Computed values

CuMnO2 in C2/m, monoclinic; r2SCAN+U; theoretical direct band gap 1.41 eV
InTa3 in P4/mmm, tetragonal; DFT (r2SCAN); average volume per atom 19 Å3/atom
MnSiB in P21/m, (100) surface; DFT (r2SCAN); vacuum work function 3.8 eV
Sc2V3O8 in C2/m; hybrid DFT (HSE06); theoretical band gap 1.9 eV
BaCe2O4 in Pnma, (001) surface; DFT (r2SCAN) (remark: on (001), next to Ba and O); dissociation barrier of adsorbed H2 (r2SCAN) 0.55 eV; r2SCAN E_act for surface dissociation of H2 (gas-phase initial state) 0.47 eV; r2SCAN dissociative adsorption energy of H2 (adjacent fragments) 0.15 eV; r2SCAN transition-state energy for H2 dissociation 0.47 eV
face-centered cubic Nd, (110) facet; DFT (r2SCAN); E_surf 0.9 J/m^2
Dy2PbTe in I41/amd; r2SCAN+rVV10; mass density 9.22 g/cm^3; energy above the convex hull of competing phases -26 meV atom⁻¹; density of states at the Fermi level 0.14 per eV per atom
TmCrO3 in Pnma; r2SCAN+U+rVV10; minimum interband spacing to the next-higher band over near-edge electron states 0.00 eV; effective electron mass mn* in the direction of lowest mass 1.26 m_0; m*e along the heaviest axis 1.63 m_0; energy separation between the CBM and the opposite-spin conduction band edge 0.00 eV; CB to CB+1 separation ΔE at the CBM k-point 0.04 eV; smallest energy separation to the next band among states near the valence band maximum 0.00 eV
Li5Cu2Ni3O10 in P-1; DFT (r2SCAN); mass density 4.91 g/cm^3; energy above the convex hull of competing phases 39 meV atom⁻¹; cohesive energy 4.33 eV/atom
Sr2(CN2)F2 in P-3m1; r2SCAN+rVV10; mass density 3.62 g/cm^3; energy above the convex hull of competing phases 9 meV atom⁻¹; cohesive energy 5.69 eV/atom
B2BaO6Pb in R-3, rhombohedral; DFT (r2SCAN); ΔEf -2.3 eV/atom
La2Rh4Zn3 in Cmce, orthorhombic; DFT (r2SCAN); bulk modulus B 116 GPa